Calculated properties

formula; symmetry; functional; reciprocal of the direction-averaged inverse hole effective mass [m₀]
orthorhombic SrPtO3; Imma; r2SCAN; 1.687